DFT results

Q: What does PBEsol give for N3NbTa2 (space group P-6, no. 174)?
A: The cell parameter a is 5.188 Å, the c is 2.896 Å, the crystal density is 12.22 g/cc and the average nearest-neighbor distance is 2.074 Å.